{"formula": "Ag2O", "sg": "No. 63", "xc": "r2SCAN meta-GGA", "electrons per atom (filled shells, Ag 4d)": 9.8, "band centre from the valence band top (filled shells, Ag 4d) [eV]": -3.54, "electrons per atom (filled shells, O 2p)": 5.1, "band centre from the valence band top (filled shells, O 2p) [eV]": -3.74}
{"formula": "TmSb", "sg": "Fm-3m", "xc": "r2SCAN+rVV10", "electrons per atom (filled shells, Tm 5d)": 2.0, "electrons per atom (filled shells, Sb 5s)": 1.5, "band centre from the Fermi level (filled shells, Sb 5s) [eV]": -9.29, "electrons per atom (filled shells, Sb 5p)": 3.9, "band centre from the Fermi level (filled shells, Sb 5p) [eV]": -2.42}
{"formula": "Cr(NH3)2HP2O7·3H2O", "sg": "No. 2", "xc": "r2SCAN+U+rVV10", "electrons per atom (filled shells, N 2p)": 4.3, "band centre from the valence band top (filled shells, N 2p) [eV]": -4.94, "electrons per atom (filled shells, H 1s)": 0.4, "band centre from the valence band top (filled shells, H 1s) [eV]": -6.71, "electrons per atom (filled shells, Cr 3d)": 4.1, "band centre from the valence band top (filled shells, Cr 3d) [eV]": -1.58}
{"formula": "TmP5O14", "sg": "No. 15", "xc": "r2SCAN meta-GGA", "electrons per atom (filled shells, Tm 5d)": 1.1, "band centre from the valence band top (filled shells, Tm 5d) [eV]": -3.77, "electrons per atom (filled shells, P 3p)": 1.1, "band centre from the valence band top (filled shells, P 3p) [eV]": -5.94, "electrons per atom (filled shells, O 2p)": 4.9, "band centre from the valence band top (filled shells, O 2p) [eV]": -3.09}
{"formula": "AlNi5Y", "sg": "No. 62", "xc": "r2SCAN meta-GGA", "electrons per atom (filled shells, Y 4d)": 2.4, "band centre from the Fermi level (filled shells, Y 4d) [eV]": -2.88, "electrons per atom (filled shells, Ni 3d)": 8.9, "band centre from the Fermi level (filled shells, Ni 3d) [eV]": -1.96, "electrons per atom (filled shells, Al 3p)": 2.4, "band centre from the Fermi level (filled shells, Al 3p) [eV]": -3.49}
{"formula": "Sr3O5H4", "sg": "No. 164", "xc": "r2SCAN+rVV10", "electrons per atom (filled shells, O 2p)": 5.2, "band centre from the valence band top (filled shells, O 2p) [eV]": -1.78, "electrons per atom (filled shells, H 1s)": 0.3, "band centre from the valence band top (filled shells, H 1s) [eV]": -5.10}
{"formula": "AgSiF5", "sg": "No. 15", "xc": "r2SCAN meta-GGA", "electrons per atom (filled shells, Ag 4d)": 10, "band centre from the valence band top (filled shells, Ag 4d) [eV]": -0.50, "electrons per atom (filled shells, Si 3p)": 0.6, "band centre from the valence band top (filled shells, Si 3p) [eV]": -6.88, "electrons per atom (filled shells, F 2p)": 5.6, "band centre from the valence band top (filled shells, F 2p) [eV]": -4.52}
{"formula": "Ga5In2Ag3", "sg": "No. 15", "xc": "r2SCAN meta-GGA", "electrons per atom (filled shells, Ag 4d)": 9.7, "band centre from the Fermi level (filled shells, Ag 4d) [eV]": -5.40, "electrons per atom (filled shells, In 5s)": 1.3, "band centre from the Fermi level (filled shells, In 5s) [eV]": -4.44, "electrons per atom (filled shells, In 5p)": 1.7, "band centre from the Fermi level (filled shells, In 5p) [eV]": -3.64}
{"formula": "InSr2Ba", "sg": "No. 71", "xc": "r2SCAN meta-GGA", "electrons per atom (filled shells, Ba 5p)": 6.0, "band centre from the Fermi level (filled shells, Ba 5p) [eV]": -14.44, "electrons per atom (filled shells, In 5s)": 1.8, "band centre from the Fermi level (filled shells, In 5s) [eV]": -5.00, "electrons per atom (filled shells, In 5p)": 3.2, "band centre from the Fermi level (filled shells, In 5p) [eV]": -0.91}
{"formula": "BaSbO2Cl", "sg": "No. 63", "xc": "r2SCAN meta-GGA", "electrons per atom (filled shells, Ba 5p)": 5.9, "band centre from the valence band top (filled shells, Ba 5p) [eV]": -11.48, "electrons per atom (filled shells, Sb 5s)": 1.5, "band centre from the valence band top (filled shells, Sb 5s) [eV]": -6.48, "electrons per atom (filled shells, Sb 5p)": 1.6, "band centre from the valence band top (filled shells, Sb 5p) [eV]": -3.47}
{"formula": "NbKCsSe2S", "sg": "No. 12", "xc": "r2SCAN+rVV10", "electrons per atom (filled shells, Cs 5p)": 6.0, "band centre from the valence band top (filled shells, Cs 5p) [eV]": -8.75, "electrons per atom (filled shells, K 3p)": 6.0, "band centre from the valence band top (filled shells, K 3p) [eV]": -14.21, "electrons per atom (filled shells, Nb 4d)": 4.0, "electrons per atom (filled shells, Se 4p)": 4.8}
{"formula": "Pd2Ir2La3Si4", "sg": "No. 71", "xc": "r2SCAN meta-GGA", "electrons per atom (filled shells, Pd 4d)": 9.2, "band centre from the Fermi level (filled shells, Pd 4d) [eV]": -3.64, "electrons per atom (filled shells, Si 3p)": 2.9, "band centre from the Fermi level (filled shells, Si 3p) [eV]": -3.29}
{"formula": "ordered YCu2Ga1.5Al0.5", "sg": "No. 115", "xc": "r2SCAN meta-GGA", "electrons per atom (filled shells, Y 4d)": 2.1, "band centre from the Fermi level (filled shells, Y 4d) [eV]": -2.27, "electrons per atom (filled shells, Cu 3d)": 9.7, "band centre from the Fermi level (filled shells, Cu 3d) [eV]": -3.44, "electrons per atom (filled shells, Ga 4s)": 1.2, "band centre from the Fermi level (filled shells, Ga 4s) [eV]": -6.72}
{"formula": "Ba2CaRuO6", "sg": "Fm-3m", "xc": "r2SCAN meta-GGA", "electrons per atom (filled shells, Ba 5p)": 5.9, "band centre from the Fermi level (filled shells, Ba 5p) [eV]": -11.43, "electrons per atom (filled shells, Ru 4d)": 5.4, "band centre from the Fermi level (filled shells, Ru 4d) [eV]": -4.92, "electrons per atom (filled shells, O 2p)": 5.1, "band centre from the Fermi level (filled shells, O 2p) [eV]": -2.52}
{"formula": "InPt5Pd6", "sg": "No. 65", "xc": "r2SCAN meta-GGA", "electrons per atom (filled shells, In 5p)": 2.0, "band centre from the Fermi level (filled shells, In 5p) [eV]": -4.07}
{"formula": "BiZrHfSb", "sg": "No. 164", "xc": "r2SCAN+rVV10", "electrons per atom (filled shells, Hf 5d)": 3.1, "band centre from the Fermi level (filled shells, Hf 5d) [eV]": -2.72, "electrons per atom (filled shells, Zr 4d)": 3.2, "band centre from the Fermi level (filled shells, Zr 4d) [eV]": -2.50, "electrons per atom (filled shells, Bi 6s)": 1.6, "band centre from the Fermi level (filled shells, Bi 6s) [eV]": -11.56}
{"formula": "VMo2Al", "sg": "Ama2", "xc": "r2SCAN meta-GGA", "electrons per atom (filled shells, V 3d)": 3.9, "band centre from the Fermi level (filled shells, V 3d) [eV]": -1.51, "electrons per atom (filled shells, Mo 4d)": 5.4, "band centre from the Fermi level (filled shells, Mo 4d) [eV]": -2.22, "electrons per atom (filled shells, Al 3p)": 2.3, "band centre from the Fermi level (filled shells, Al 3p) [eV]": -2.75}
{"formula": "Dy12Mn5C15", "sg": "P-62m", "xc": "r2SCAN meta-GGA", "electrons per atom (filled shells, Dy 5d)": 2.0, "electrons per atom (filled shells, Mn 3d)": 5.7, "band centre from the Fermi level (filled shells, Mn 3d) [eV]": -2.63, "electrons per atom (filled shells, C 2p)": 3.2, "band centre from the Fermi level (filled shells, C 2p) [eV]": -3.57}
{"formula": "Na2Pb3ThTe6", "sg": "C2/m", "xc": "r2SCAN+rVV10", "electrons per atom (filled shells, Te 5s)": 1.7, "band centre from the valence band top (filled shells, Te 5s) [eV]": -10.42, "electrons per atom (filled shells, Te 5p)": 4.6, "band centre from the valence band top (filled shells, Te 5p) [eV]": -1.80}
{"formula": "HgNa2Cs3F9", "sg": "No. 164", "xc": "r2SCAN meta-GGA", "electrons per atom (filled shells, Cs 5p)": 5.9, "band centre from the Fermi level (filled shells, Cs 5p) [eV]": -5.02, "electrons per atom (filled shells, Hg 5d)": 9.3, "band centre from the Fermi level (filled shells, Hg 5d) [eV]": -6.22, "electrons per atom (filled shells, F 2p)": 5.7, "band centre from the Fermi level (filled shells, F 2p) [eV]": -1.89}
{"formula": "WMn2", "sg": "P63/mmc", "xc": "r2SCAN meta-GGA", "electrons per atom (filled shells, W 5d)": 5.1, "band centre from the Fermi level (filled shells, W 5d) [eV]": -2.56, "electrons per atom (filled shells, Mn 3d)": 5.8, "band centre from the Fermi level (filled shells, Mn 3d) [eV]": -2.77}
{"formula": "TlCoScF6", "sg": "C2/m", "xc": "r2SCAN+U", "electrons per atom (filled shells, Tl 6s)": 1.9, "band centre from the valence band top (filled shells, Tl 6s) [eV]": -3.69, "electrons per atom (filled shells, Tl 6p)": 0.3, "band centre from the valence band top (filled shells, Tl 6p) [eV]": -4.07, "electrons per atom (filled shells, Co 3d)": 7.1, "band centre from the valence band top (filled shells, Co 3d) [eV]": -2.12}
{"formula": "InMg4La5", "sg": "No. 123", "xc": "r2SCAN meta-GGA", "electrons per atom (filled shells, In 5p)": 2.0, "band centre from the Fermi level (filled shells, In 5p) [eV]": -1.42}
{"formula": "Na2Li3FeO4", "sg": "Pnnm", "xc": "r2SCAN+U", "electrons per atom (filled shells, Fe 3d)": 5.8, "band centre from the valence band top (filled shells, Fe 3d) [eV]": -4.84, "electrons per atom (filled shells, O 2p)": 5.3, "band centre from the valence band top (filled shells, O 2p) [eV]": -2.00}
{"formula": "Sc8Si3Te4Se", "sg": "No. 166", "xc": "r2SCAN meta-GGA", "electrons per atom (filled shells, Sc 3d)": 1.8, "band centre from the Fermi level (filled shells, Sc 3d) [eV]": -2.60, "electrons per atom (filled shells, Si 3p)": 3.4, "band centre from the Fermi level (filled shells, Si 3p) [eV]": -2.06, "electrons per atom (filled shells, Te 5s)": 1.7, "band centre from the Fermi level (filled shells, Te 5s) [eV]": -12.23}
{"formula": "Pt3Cu4Zn", "sg": "Immm", "xc": "r2SCAN meta-GGA", "electrons per atom (filled shells, Pt 5d)": 9.2, "band centre from the Fermi level (filled shells, Pt 5d) [eV]": -3.22, "electrons per atom (filled shells, Cu 3d)": 9.8, "band centre from the Fermi level (filled shells, Cu 3d) [eV]": -2.67, "electrons per atom (filled shells, Zn 3d)": 10, "band centre from the Fermi level (filled shells, Zn 3d) [eV]": -7.30}
{"formula": "GaPtNb2", "sg": "No. 47", "xc": "r2SCAN meta-GGA", "electrons per atom (filled shells, Ga 4p)": 2.3, "band centre from the Fermi level (filled shells, Ga 4p) [eV]": -3.49}
{"formula": "GaMn", "sg": "No. 12", "xc": "r2SCAN meta-GGA", "electrons per atom (filled shells, Mn 3d)": 5.7, "band centre from the Fermi level (filled shells, Mn 3d) [eV]": -2.57, "electrons per atom (filled shells, Ga 4s)": 1.2, "band centre from the Fermi level (filled shells, Ga 4s) [eV]": -7.04, "electrons per atom (filled shells, Ga 4p)": 2.5, "band centre from the Fermi level (filled shells, Ga 4p) [eV]": -3.89}
{"formula": "Cr2F5", "sg": "No. 15", "xc": "r2SCAN+U", "electrons per atom (filled shells, Cr 3d)": 4.0, "band centre from the valence band top (filled shells, Cr 3d) [eV]": -2.72, "electrons per atom (filled shells, F 2p)": 5.6, "band centre from the valence band top (filled shells, F 2p) [eV]": -5.83}
{"formula": "Ga2InMg4", "sg": "No. 1", "xc": "r2SCAN meta-GGA", "electrons per atom (filled shells, In 5s)": 1.5, "band centre from the Fermi level (filled shells, In 5s) [eV]": -5.46, "electrons per atom (filled shells, In 5p)": 3.0, "band centre from the Fermi level (filled shells, In 5p) [eV]": -2.64, "electrons per atom (filled shells, Ga 4s)": 1.6, "band centre from the Fermi level (filled shells, Ga 4s) [eV]": -6.07}
{"formula": "Ni9TiGe2", "sg": "No. 123", "xc": "r2SCAN meta-GGA", "electrons per atom (filled shells, Ge 4p)": 3.1, "band centre from the Fermi level (filled shells, Ge 4p) [eV]": -4.96}
{"formula": "AuBaGe", "sg": "No. 187", "xc": "r2SCAN meta-GGA", "electrons per atom (filled shells, Ge 4p)": 3.6, "band centre from the Fermi level (filled shells, Ge 4p) [eV]": -1.88}